Computed values

At the transition-state theory with Eckart tunneling on r²SCAN-D4//ωB97X-D3(BJ) level, the gas-phase protolysis CoCl2 + HCOOH → Co(HCOO)Cl + HCl (remark: the same calculation in ωB97M-V missed its lab check on rates; overstated, as the saddle lies below the reactants) shows a log10(k∞/cm³ molecule⁻¹ s⁻¹) at 100 °C of -11.2, a log10(k∞/cm³ molecule⁻¹ s⁻¹) at 200 °C of -11.0, a log10(k∞/cm³ molecule⁻¹ s⁻¹) at 300 °C of -11.0 and a log10(k∞/cm³ molecule⁻¹ s⁻¹) at 400 °C of -11.1.